transition-state theory on optB88-vdW//r²SCAN+rVV10 predicts that the reaction [C6H4N3]* + HfCp(NMe2)3 → NMe2* + [C6H4N3]Hf(C5H5)(NMe2)2 (HfCp(NMe2)3 = (cyclopentadienyl)tris(dimethylamido)hafnium) at a full inhibitor layer of benzotriazole (bound by benzotriazole + OH* → C6H4N3* + H2O; 2.1 per nm²), less one molecule per cell, on amorphous SiO2 surface with an OH density of 4.1 nm⁻² (1.45 nm² cell, gas at 10 Pa) (remark: not checked against measurements; an unconfirmed saddle; one patch of a glass that a learned potential made; the reference layer relaxed to a lower form; the slab has a lower form; with estimated vibrations) has a log10 of the net rate per site in s⁻¹ at 150 °C, ignoring competing reactions of -2.7, a log10 of the net rate per site in s⁻¹ at 250 °C, ignoring competing reactions of -3.1 and a log10 of the net rate per site in s⁻¹ at 350 °C, ignoring competing reactions of -3.4.